Nb-site Hf in amorphous NbN, mean over sites by r2SCAN (remark: not checked against measurements; a learned potential made the glass; sites were chosen for an easy hop of the host's atom) => binding energy of the solute–V_Nb pair at neighbouring sites (positive = bound) 0.07 eV, Em (hop into adjacent Nb vacancy) 1.15 eV, activation energy of the vacancy hop relative to that of Nb itself (difference in barriers minus vacancy binding) -0.34 eV